Ba₂Ir₃O₈ in C2/m, (100)-oriented surface / r²SCAN+rVV10 / work function: 1.53 eV
Mg3Rh3Ga in Cmmm, (110) surface / DFT (LDA) / work function: 3.82 eV
Ni₁₃Ga₉ in C2/m, (021)-oriented surface, without spin polarization / DFT (r2SCAN) / work function: 4.64 eV
Li₂BaPt₃ in P6/mmm, (20-21)-oriented surface / DFT (r2SCAN) / work function: 2.99 eV
Hf₅N₄ in I4/m, (001)-oriented surface / DFT (r2SCAN) / work function: 2.69 eV
Cu3Au-type Ni₃Sn, (221)-oriented surface, without spin polarization / DFT (r2SCAN) / work function: 4.48 eV
Y₂ZrPd₃Al₃ in Amm2, (010)-oriented surface / r²SCAN+rVV10 / work function: 3.25 eV
Hf₃Si₂ in P4/mbm, (211)-oriented surface / DFT-PBEsol / work function: 3.94 eV